DFT (r2SCAN) predicts that phosphorus impurity diffusion along the Σ7 [-111](321) STGB of FCC rhodium (remark: this method missed its lab check) has an E_m of the P–vacancy complex on Rh sites, ∥ [-111] of 1.02 eV, an E_m of the P–vacancy complex on Rh sites, ∥ [1-45] of 1.55 eV, a barrier to phosphorus migration by an interstitial or interstitialcy mechanism along [-111] of 1.74 eV and a barrier to phosphorus migration by an interstitial or interstitialcy mechanism along [1-45] of 2.02 eV.